DFT results

ScPtPd2 [P4/mmm], at a pressure of 15 GPa by PET-OMat-S (machine-learned potential) (remark: without LO-TO splitting) => highest Γ-point phonon frequency 249 cm-1
MgSnCu3Ag [R3m] by r²SCAN+SOC => mean atomic volume 15.5 A^3/atom
aluminum orthoniobate (AlNbO4) [I-4m2] by HSE06 => a 3.792 angstrom, c-axis lattice parameter 9.458 angstrom, theoretical density 4.492 g/cc, average nearest-neighbor distance ⟨dNN⟩ 1.925 angstrom
Zr4NiRu [I422] by r2SCAN => density of states within about 0.2 eV of the Fermi energy 1.166 states/eV per atom
Ga4AlN2As3 [R3m] by PBEsol => mean atomic volume 17.6 A^3/atom
Pd3Nb2O8 [P-1] by HSE12s => electron effective mass m* 1.90 m₀
yttrium orthoscandate (YScO3) [Pnma] by PBEsol => static dielectric constant 27.4; vs experiment: YScO3 (amorphous): static permittivity = 17 (film)
LiBiS2 [R-3m], -1.5% biaxial strain in the (0001) plane by PBEsol (remark: without LO-TO splitting) => highest Γ-point phonon frequency 276 cm-1
D022 TaNi3 [I4/mmm] by LDA+SOC => density of states within about 0.2 eV of the Fermi energy 0.378 states/eV per atom, average Fermi velocity 4.327 10⁵ m/s
Zr3PtAl3Si2 [P-62m] by HSE06 => lowest zone-centre optic mode frequency (negative when imaginary) 68.97 cm-1
MgZnCuInS4 [I-4], +4.5% [001]/[110] shear strain by PBEsol (remark: doubtful) => static dielectric constant 9.8
Y2AsO2 [I4/mmm] by SCAN+rVV10 => density of states within about 0.2 eV of the Fermi energy 0.148 states/eV per atom
CdBe3Te4 [Pmm2] by HSE06 => electron effective mass m* 0.44 m₀
TiRh4 [I4/m] by LAK => computed band gap Eg 0.00 eV
CdInAsS [R3m] by HSE06 => computed direct gap Eg,dir 0.899 eV, hole effective mass mh* harmonically averaged over directions 0.152 m₀
ordered Ge0.875Si0.125 [Cm], +6.75% [100]/[010] shear strain by MACE-MPA-0 (machine-learned potential) => strain energy Es 11.11 meV per atom, shear stress τ 2.242 GPa
Heusler ScPd2Sn [Fm-3m] by RPA@r²SCAN => enthalpy of formation -0.94 eV per atom
Mg5NiO6 [C2/m] by r²SCAN+rVV10 => net magnetization 0.17 μ_B/atom
Y3LuO [Pm-3m] by HSEsol => mean atomic volume 23.2 A^3/atom
w-BN [P63mc], +0.5% biaxial strain in the (11-20) plane by r2SCAN => strain energy Es 0.828 meV per atom, average in-plane stress (tensile positive) 5.169 GPa
PbSe2O6 [P21/c] by SCAN+rVV10 => mean atomic volume 15.6 A^3/atom
CdAg3 [P-6m2] by HSE06 => enthalpy of formation -0.04 eV per atom
ordered Ca2NCl0.5I0.5 [R-3m] by PBEsol+D3(BJ) => computed band gap Eg 2.02 eV
RuIrNi2Si8 [P4/mmm] by r2SCAN => resistivity ρ at 300 K 21.9 μΩ·cm